DFT results

GaAs(110) surface with every topmost Ga capped by one OH and every topmost As by one H, In atom (in C2H6In; bonded to 2 C, and to 2 O of the surface) of the adsorbed product of the step O-H* + InMe3 → O-InMe2* + CH4, adsorbed at a surface density of 0.74 × 10¹⁴ per cm² by HSE06 ΔSCF on r²SCAN+rVV10 geometries (remark: not checked against measurements; the surface is metastable, as it has a lower form; the product may have lower forms) -> In 3d5/2 core-level shift vs. In bonded to 3 C in gas-phase TMIn -1.64 eV
clean a-InGaZnO4 slab, In atom (bonded to O of the surface) of adsorbed InCp (with a ligand detached from its metal), adsorbed at a surface density of 0.86 × 10¹⁴ per cm² by PBEsol ΔSCF on r²SCAN+rVV10 geometries (remark: not checked against measurements; one small patch, and a learned potential made the glass; partly dissociated, with a bond stretched by over 18%) -> core-level In 3d5/2 binding-energy shift (relative to In bonded to 5 C in gaseous InCp) 0.25 eV
Ge(100)-2×1 surface saturated with H–Ge–Ge–SH dimers, all oriented the same way within a row, In atom (in C2H6In; bonded to 2 C, and to 2 S of the surface) of the adsorbed product of the step S-H* + InMe3 → S-InMe2* + CH4, adsorbed at a surface density of 0.78 × 10¹⁴ per cm² by r²SCAN ΔSCF on r²SCAN+rVV10 geometries (remark: not checked against measurements; the product may have lower forms) -> In 3d5/2 core-level shift vs. In bonded to 3 C in gas-phase TMIn -1.17 eV, ΔBE_initial(In 3d5/2) vs. In bonded to 3 C in gaseous InMe3 0.67 eV, screening contribution to the In 3d5/2 binding-energy shift relative to gas-phase TMIn (In bonded to 3 C) -1.84 eV
fluorinated ZnO(10-10) (wurtzite) with F at 11.9 per nm², In atom (in C2H6In; bonded to 2 C, and to O and F of the surface) of reacted InMe3 (split into C2H6In (on F and O) and CH3 (on Zn)), adsorbed at a surface density of 0.75 × 10¹⁴ per cm² by PBEsol ΔSCF on r²SCAN+rVV10 geometries (remark: not checked against measurements; the surface is metastable, as it has a lower form; other products may be lower) -> In 3d5/2 core-level shift vs. In bonded to 3 C in gas-phase TMIn 0.62 eV
InP(110) (clean surface), surface In atom (bonded to 3 P, and to O of the adsorbate; 0.5 Å below the adsorbate-free surface's top heavy atom) beside intact adsorbed H2O2, adsorbed at a surface density of 0.68 × 10¹⁴ per cm² by r²SCAN ΔSCF on r²SCAN+rVV10 geometries (remark: its lab check passed, but had no case like this; at best metastable, as a reacted form is lower) -> In 3d5/2 BE shift from the substrate signal 0.14 eV, ΔBE_initial(In 3d5/2) vs. substrate peak -0.12 eV, final-state relaxation term in BE(In 3d5/2) − BE(substrate In 3d5/2) 0.26 eV